monoclinic ErTbK₂Se₄ (P2/m, #10) by r2SCAN+rVV10 shifted to the HSE06 gap -> n(0) 2.28, ε∞ 5.22, n(589 nm) 2.43, long-wavelength birefringence 0.125, Δn(589 nm) 0.173, direct-transition absorption onset at α = 1 × 10⁴ cm⁻¹ 3.50 eV
trigonal ThPbI₆ (P3̄1c, #163) by r2SCAN+rVV10 shifted to the HSE06 gap -> n(0) 2.31, ε∞ 5.34, n(589 nm) 2.50, long-wavelength birefringence 0.010, Δn(589 nm) 0.027, νd 8.3